crystal, space group, theory, remark, energy of mixing from Cd3F2Br4 and Zn3F2Br4 in the I4/mmm structure [meV/atom]
Zn2CdF2Br4, No. 139, PET-MAD-S 1.6 (machine-learned potential), doubtful: the cell and its end members may not have kept one structure, -16.47